{"compound": "Zn₃S₂Se(110) slab", "space_group": "No. 36", "system": "11.3 Å film", "method": "PBEsol+D3(BJ)", "ionisation energy [eV]": 6.0}
{"compound": "ZrNiCuAl", "space_group": "F-43m", "system": "(110) surface, 4.3 Å film", "method": "HSE12s", "ionisation energy [eV]": 4.0}
{"compound": "Ga₄InAsSb₄(112̄0) slab", "space_group": "No. 160", "system": "6.5 Å film", "method": "HSE06", "ionisation energy [eV]": 5.1}
{"compound": "Al₂Cs₂P₂S(010) slab", "space_group": "No. 12", "system": "7.9 Å film", "method": "r2SCAN+SOC", "ionisation energy [eV]": 4.0}